DFT results

Crystal; Space group; Case; Functional; Remark; Result
tetragonal tantalum niobium oxide TaNb₂O₆; P4₂/mnm; (1 0 0) slab, 9.8 Å slab; r2SCAN meta-GGA; -; E_vac − E_VBM 5.16 eV
tetragonal NdTeCl; P4/nmm; (0 0 1) slab, 8.0 Å slab; PBEsol+SOC; -; conduction band minimum below the vacuum level 5.43 eV
monoclinic hafnium molybdenum germanide Hf₁₀MoGe₅; C2/m; closely spaced dopants; HSE06 hybrid DFT; -; DOS near E_F (about ±0.4 eV) 0.452 states/eV per atom
Hf3VS2Se6; Cm; -; r²SCAN+D3(BJ); -; "DOS near E_F (about ±0.4 eV) 0.270 states/eV per atom; spin polarisation of the electronic states near the Fermi level 62.54 %; largest local magnetic moment (spin contribution) 1.285 μ_B"
monoclinic AgCuSc₂Ba₂Se₆; Pm; -; r2SCAN meta-GGA; -; "directionally averaged hole effective mass (harmonic mean) 0.608 mₑ; mixing energy relative to BaScCuSe₃ and BaScAgSe₃ in the P21/m structure 8.725 meV atom⁻¹"
zinc blende magnesium selenide; -; substitutional Ag on the Mg site, site fraction 1/27; MS-B86bl; doubtful: it includes the strain energy of another functional's geometry; substitution energy E_sub 3.58 eV
tetragonal Ta-Ni-Al compound TaNi₂Al₃; P4/mmm; (1 1 0) slab, 4.0 Å slab; vdW-DF3-opt2; doubtful: it includes the strain energy of another functional's geometry; γ_surf 1.99 J/m2
CrMo2CN2; P-6m2; P substituting for N, 1 in 8; HSE06 hybrid DFT; doubtful: it includes the strain energy of another functional's geometry; substitution energy E_sub -2.35 eV
monoclinic Pt-Pd-Cu compound Pt₅PdCu₆; P2/m; -; HSE12s; -; theoretical VBM–CBM gap 0.00 eV
orthorhombic PtCs₂Cl₂Br₂; Pmm2; -; PET-OMat-S (machine-learned potential); -; V/N 42.0 A^3/atom
rhombohedral potassium iridium sulfide KIrS₂; R3̄m; (112̄0) slab, 3.7 Å slab; MACE-MPA-0 (machine-learned potential); -; γ_surf 0.45 J/m2
orthorhombic barium indium phosphide BaInP; Pnma; (1 0 0) slab, 11.4 Å slab; SG4; -; electron work function 3.32 eV
Na2GeS3; P21/c; Ga substituting for Ge, 25% Ga; PBEsol+D3(BJ); -; "M_tot per cell 0.905 μ_B; largest local magnetic moment (spin contribution) 0.196 μ_B"
hexagonal scandium ruthenium phosphide Sc₆RuP₂; P6̄2m; (101̄0) slab, 12.4 Å slab; DFT (PBEsol); -; γ_surf 1.07 J/m2
NbW3S7Te; P3m1; N substituting for S (site 4 of 7), 1 in 21; r²SCAN+D3(BJ); -; substitution energy E_sub 1.85 eV
RhPd2In4; I4/mmm; neutral Rh-on-Pd antisite, 28-atom cell, from the pure elements; HSE06 hybrid DFT; doubtful: it includes the strain energy of another functional's geometry; formation energy E_f 0.03 eV
moncheite (platinum ditelluride); -; -; SG4; doubtful: it relaxed to a cell whose proportions differ from the given one's by over 8%; DOS near E_F (about ±0.4 eV) 0.397 states/eV per atom
orthorhombic calcium zirconium trioxide; Pnma; substitutional Ta on the Ca site, 25% Ta doping; HSE06 hybrid DFT; -; "a-axis length 5.799 Å; b-axis lattice constant 7.786 Å; c-axis length 5.547 Å; relative variation of the volume per atom -2.526 %"
monoclinic AlGeSe; C2/m; -; r²SCAN+D3(BJ); -; bulk elastic modulus 37 GPa
monoclinic barium zirconium oxide Ba₂Zr₃O₈; C2/m; substitutional Ta on the Zr site (site 1 of 2), site fraction 1/6; DFT (PBEsol); -; "theoretical widest DOS gap near the Fermi level E_F 3.721 eV; theoretical HOMO-LUMO energy gap ΔE_HL 0.000 eV"
orthorhombic Ga₆PAs₄Sb; Pmm2; neutral missing Ga atom (site 4 of 6), 24-atom supercell, referenced to the pure elements; r2SCAN meta-GGA; doubtful; formation energy E_f 3.46 eV
monoclinic Ti-V-Nb-Cr compound TiV₂Nb₂Cr₂; C2/m; -; HSE06 hybrid DFT; -; enthalpy of formation 0.33 eV per atom
Mg2Y; I41/amd; (001) surface, 6.9 Å film; r2SCAN meta-GGA; -; DOS near E_F (about ±0.2 eV) 0.767 states/eV per atom
MgRu2Ge2; P4/mbm; Au substituting for Ru, 1 in 12; HSE06 hybrid DFT; -; DOS near E_F (about ±0.4 eV) 0.255 states/eV per atom